Compound; Case; Theory; Remark; Transition-state energy relative to the gas-phase reactant [eV]
reaction MoCp2Cl2* → MoCp2Cl* + Cl* on Mo(110) precovered with 1.7 (Cp) per nm²; 1.75 nm² of surface per periodic cell; optB88-vdW//rev-vdW-DF2; "the same calculation in rev-vdW-DF2 missed its lab check on clean surfaces' barriers; the path may rise further; any barrier to entering the layer is left out; only an estimate, as no saddle converged; further bonds break past the saddle"; -2.07
reaction RuCp2* → Ru(cyclo[CCHCHCHCH])(Cp)* + H* on Ru(10-15) precovered with 8.9 NH per nm²; 1.69 nm² of surface per periodic cell; optB88-vdW//rev-vdW-DF2; "the same calculation in rev-vdW-DF2 missed its lab check on clean surfaces' barriers; any barrier to entering the layer is left out"; -0.28